Sn2Ge5 [P1, #1], neutral vacant tin site (site 1 of 4), 28-site supercell, μ_Sn at the Sn-rich limit
functional: r2SCAN
E_f: 2.34 eV

Ba2Ag6In [P-3m1], (10-11) surface, 8.2 Å film
functional: BLYP
remark: doubtful: it includes the strain energy of another functional's geometry
surface energy γ: 0.55 J/m2

GaCuY2, (110) thin film, about 7 Å thick, with gold in place of the outermost gallium
functional: r2SCAN
E_vac − EF: 3.43 eV

ZnAgAu2 [R-3m, #166], (11-20) surface, 8.6 Å thick
functional: PBEsol
remark: doubtful
DOS within ~0.2 eV of EF: 0.245 states/eV per atom

Rh4MnHf5 [P4/mmm, #123], (1 0 1) surface, 9.4 Å thick
functional: HSE06
remark: doubtful: it includes the strain energy of another functional's geometry
surface energy γ: 2.50 J/m2

FeWV2 [Fm-3m, #225], manganese substituting for vanadium, 1 out of 16
functional: r2SCAN
remark: doubtful: the cells may be in different spin or electronic states, so their differences needn't come from the stated change
a-axis lattice constant: 5.996 angstrom
mean dopant-site bond length (CN = 8): 2.584 angstrom
lattice volume change on a per-atom basis: 3.663 %

Zn3Cu2Rh2 [R-3m, #166], (0001) surface, 6.0 Å thick
functional: MACE-MPA-0 (machine-learned potential)
surface energy γ: 1.31 J/m2

Ti2ZrCaO7 [C2, #5]
functional: HSE06
computed width of the largest electronic gap close to EF: 5.478 eV
computed HOMO-LUMO energy gap ΔEHL: 5.478 eV